Computed values

detailed balance with unit sticking on rev-vdW-DF2 gives I adatom on Si-terminated tetragonal MoSi2(112) (remark: this method missed its lab check on binding energies) a log10(kd/s⁻¹) for desorption at 200 °C of -14.5, a log10(kd/s⁻¹) for desorption at 300 °C of -9.6 and a log10(kd/s⁻¹) for desorption at 400 °C of -6.1.
r2SCAN+rVV10 gives the removal of one surface atom as MoF3(g) on initially bare Mo(100), after adsorbing 20.2 F per nm² (0.79 nm² cell) (remark: not checked against measurements; a rebuilt layer, which a real surface needn't reach; an upper bound; r2SCAN+rVV10's magnetism here may be an artefact) a lowest removal energy found among the sites, with any ligands supplied by the surface of 3.39 eV.
optB88-vdW//rev-vdW-DF2 gives adsorbed CN on the Ni/Si-terminated (111) surface of NiSi (lateral cell area: 1.16 nm²) (remark: not checked against measurements; the surface itself rearranges; at best metastable in rev-vdW-DF2) an average formation energy per adsorbate at a coverage of 13.8 nm⁻², relative to gas-phase CH4, NH3 and H2 of 3.11 eV.
r2SCAN-D4//ωB97X-D3(BJ) predicts that the gas-phase ion-pair formation e⁻ + MoCl4(NEtMe) → MoCl3(NEtMe)⁺ + Cl⁻ + e⁻ (remark: not checked against measurements) has a thermodynamic energy threshold E_thr at 0 K of 6.17 eV.
rev-vdW-DF2 predicts that SiI3* on Si-terminated NiSi2(111) (remark: some starts fell apart, so it may be short-lived) has a shortest bond from adsorbate Si to surface Si of 2.36 Å and a length of the I–Si bond in the adsorbed state of 2.49 Å.
r2SCAN with HSE06 band edges predicts that P replacing Zr in orthorhombic zirconium dioxide (space group Pca2_1, orthorhombic) (under the most favourable growth conditions for the dopant, Δμ_P = 0 eV and Δμ_Zr = -4.09 eV relative to the elemental phases) (remark: not checked against measurements) has a formation energy in the +1 charge state with the Fermi level at the valence band maximum of -0.44 eV, a formation energy in the 0 charge state with the Fermi level at the valence band maximum of 3.31 eV, a formation energy in the -1 charge state with the Fermi level at the valence band maximum of 6.28 eV and a formation energy (EF = Eg/2) of 2.31 eV.
RPBE//rev-vdW-DF2 predicts that the reaction CH3C(C)C(CH3)CO* + O* → CH2C(C)C(CH3)CO* + OH* on Ru(10-15) (remark: not checked against measurements) has a ΔE of reaction with adsorbates at infinite separation of -0.10 eV.
r²SCAN predicts that an O atom (bonded to 4 In; to 3 In without the defect; 3.47 Å from the defect) at an O vacancy holding one H (charge -1; as H on metal; the missing O was bonded to 2 In and 2 Zn; nearest metals Zn at 1.8 Å, In at 2.0 Å, Zn at 2.3 Å, In at 2.7 Å and In at 3.7 Å) in a-In–Ga–Zn–O with cation ratio In:Ga:Zn = 5:1:6 (remark: not checked against measurements; a learned potential made the glass; it may ionize in a larger cell; metals trap two of the electrons, and in HSE06 such forms are almost never as stable as charge +1; without the cell's charged background, about 0.2 eV higher per unit of positive charge; with the core hole its sign may differ) has an initial-state ΔBE(O 1s) vs. the O mean in the defect-free film of -0.34 eV and a change in the atom's initial-state O 1s binding energy on introducing the defect of -0.12 eV.